Calculated properties

According to r2SCAN+U+rVV10, Fe2PdBr6Cl2 (space group P-3) has a single-layer total magnetization of 8 μB per formula unit, a monolayer thickness excluding van der Waals radii of 8.91 angstrom, a lattice strain on going from bulk to free-standing monolayer of 0.0 %, a stacking period per layer in the parent crystal of 8.99 angstrom and a shortest interlayer contact of 3.68 angstrom.

At the r2SCAN+rVV10 level, C12H10Br2FeN2O6 (space group P21/c, #14) shows a single-layer total magnetization of 4 μB per formula unit, a monolayer thickness excluding van der Waals radii of 10.83 angstrom, a stacking period per layer in the parent crystal of 10.12 angstrom and a shortest interlayer contact of 2.80 angstrom.

At the r2SCAN+rVV10 level, CrPSe3S (space group C2/m) shows a single-layer total magnetization of 3 μB per formula unit, a monolayer thickness excluding van der Waals radii of 3.97 angstrom, a stacking period per layer in the parent crystal of 6.45 angstrom and a shortest interlayer contact of 3.69 angstrom.

At the r2SCAN+rVV10 level, C8H12CuN4O6V2 (space group P21/c, #14) shows a single-layer total magnetization of 1 μB per formula unit, a monolayer thickness excluding van der Waals radii of 8.50 angstrom, a stacking period per layer in the parent crystal of 7.12 angstrom and a shortest interlayer contact of 2.34 angstrom.

According to r2SCAN+rVV10, NiVSe4 (space group P2/m, #10) has a single-layer total magnetization of 1.34 μB per formula unit, a monolayer thickness excluding van der Waals radii of 2.93 angstrom, a stacking period per layer in the parent crystal of 5.93 angstrom and a shortest interlayer contact of 3.62 angstrom.

According to r2SCAN+rVV10, TaTe2 (space group R-3m) has a single-layer total magnetization of 0.35 μB per formula unit, a monolayer thickness excluding van der Waals radii of 3.60 angstrom, a lattice strain on going from bulk to free-standing monolayer of 0.3 %, a stacking period per layer in the parent crystal of 7.04 angstrom and a shortest interlayer contact of 4.03 angstrom.

According to r2SCAN+rVV10, CrTeSe4 (space group P2/m, #10) has a single-layer total magnetization of 2.1 μB per formula unit, a monolayer thickness excluding van der Waals radii of 3.10 angstrom, a stacking period per layer in the parent crystal of 5.85 angstrom and a shortest interlayer contact of 3.46 angstrom.

According to r2SCAN+rVV10, MnNbTe5 (space group P21/m, #11) has a single-layer total magnetization of 3.79 μB per formula unit, a monolayer thickness excluding van der Waals radii of 8.34 angstrom, a lattice strain on going from bulk to free-standing monolayer of -0.7 %, a stacking period per layer in the parent crystal of 9.06 angstrom and a shortest interlayer contact of 3.77 angstrom.